First-principles data

Q: What does HSE06 hybrid DFT give for MgFeCrO4 [Imma] (remark: with a line 88% as strong at 437 cm⁻¹)?
A: The frequency of the strongest infrared line in HSE06 is 353 cm⁻¹.